DFT results

formula & space group & case & functional & remark & result \\
\hline
gas-phase reaction In(MeCp) → In + MeCp & - & - & a collision-limit estimate on r2SCAN-D4//PBE0-D3(BJ) & not checked against measurements; spin-orbit coupling is treated only roughly & log10 of an upper bound on the high-pressure rate constant in s⁻¹ at 200 °C -15.0; log10 of an upper bound on the high-pressure rate constant in s⁻¹ at 300 °C -9.5; log10 of an upper bound on the high-pressure rate constant in s⁻¹ at 400 °C -5.6 \\
gaseous CoO2 & - & name: cobalt dioxide & binary-encounter-Bethe (BEB) theory on Hartree-Fock orbitals with an ωB97M-V threshold & not checked against measurements; its ionization threshold is unsure; Hartree-Fock's electronic state may differ from DFT's; a ground state's spin is unsure; spin-contaminated & total EI cross section (12 eV) 0.0431 Å²; total EI cross section (15 eV) 0.309 Å²; total EI cross section (20 eV) 1.21 Å²; total EI cross section (30 eV) 2.75 Å²; total EI cross section (50 eV) 4.38 Å²; total EI cross section (70 eV) 5.04 Å² \\
4H-CSi & - & La-for-C substitution ($\mathrm{La_{C}}$), substitutional site 2b, coordination number 4 with Si ligands, mean bond length at the site 1.88 Å & HSE06 & - & minimum La–Si interatomic distance in charge state +5 2.57 Å; La off-site displacement, q = +5 0.48 Å; minimum La–Si interatomic distance in charge state +3 2.48 Å; La off-site displacement, q = +3 0.92 Å; minimum La–Si interatomic distance in charge state +2 2.60 Å; La off-site displacement, q = +2 0.67 Å \\
an extra O atom in amorphous TaC & - & in one cell, at the most stable site, with nearby atoms Ta 1.98, Ta 2.12, Ta 2.25 Å away & r²SCAN & a most stable site has a host atom moved to another place, and a lower one may have been missed; a learned potential made the glass & wavenumber of the lowest of three localised oxygen modes in a rigid host 279 cm-1; frequency of the second-lowest of the three oxygen vibrational modes with the host held fixed 338 cm-1; vibration frequency of the stiffest of the three oxygen modes in a static host 627 cm-1 \\
fcc Cu & - & Hf on a lattice site ($\mathrm{Hf_{Cu}}$) & PBEsol & this method missed its lab check & formation energy change ΔE$_{form}$ for a -1.5% hydrostatic change in cell volume 167 meV; formation energy change ΔE$_{form}$ for a +1.5% hydrostatic change in cell volume -159 meV; formation energy relative to the unstrained crystal at -2% biaxial strain in the (111) plane 280 meV; formation energy relative to the unstrained crystal at +2% biaxial strain in the (111) plane -274 meV; strain-induced shift in formation energy, uniaxial stress along [100], ε = -1% 16 meV; strain-induced shift in formation energy, uniaxial stress along [100], ε = +1% -22 meV \\
monoclinic HfO2 & P21/c & Sn on Hf's site next to a vacancy of O, in its lowest form at each charge & DD-r2SCAN & not checked against measurements & acceptor ionization energy (1-/0) 5.24 eV; pressure coefficient of the (0/-1) transition level relative to the valence band maximum 46 meV/GPa; ∂(E$_{CBM}$ − ε(0/-1))/∂P -38 meV/GPa \\
C14 Al$_{2}$Zr & - & - & RPBE//rev-vdW-DF2 & - & enthalpy of formation at 298 K (harmonic approximation) -0.531 eV/atom \\
the gas-phase ion-pair formation e⁻ + LaCl2(OMe) → LaCl(OMe)⁺ + Cl⁻ + e⁻ & - & - & r2SCAN-D4//ωB97X-D3(BJ) & not checked against measurements & thermodynamic threshold energy at 0 K 7.00 eV \\
atomic hydrogen incorporated interstitially just below the (0001)-oriented Ru surface & - & 9 H* per cell, areal density 15.7 nm⁻², weakest-binding one moved to its minimum-energy site 2.15–4.3 Å under the surface, other H* staying adsorbed & BEEF-vdW on rescaled rev-vdW-DF2 geometries & the same calculation in rev-vdW-DF2 missed its lab check on pure metals & energy relative to adsorbed H 0.80 eV \\
the gas-phase dissociative ionization e⁻ + OMCTS → C8H23O4Si4 (SMILES [CH2][Si]1(C)O[Si](C)(C)O[Si](C)(C)O[Si](C)(C)O1) + H⁺ + 2 e⁻ & - & parent molecule: octamethylcyclotetrasiloxane & PBE0-D3(BJ)//ωB97X-D3(BJ) & not checked against measurements & thermodynamic threshold energy at 0 K 17.84 eV \\
gas-phase dissociative ionization e⁻ + Ru(cod)(CO) → Ru(cod) + CO⁺ + 2 e⁻ & - & cod: 1,5-cyclooctadiene & B2GP-PLYP-D3(BJ)//ωB97X-D3(BJ) & not checked against measurements & thermodynamic threshold energy at 0 K 15.95 eV \\
gas-phase reaction Fe(PF3)5 → Fe(PF3)4 + PF3 & - & - & PBE0-D3(BJ) & - & Fe-P bond length to the leaving ligand in the reactant 2.086 Å; total Wiberg-Mayer bond order to the dissociating ligand 0.69; inverse compliance constant of the breaking bond 243 N/m; net Bader charge on the leaving group in the reactant 0.05 e; electronic dissociation energy to unrelaxed fragments 259 kJ mol⁻¹ \\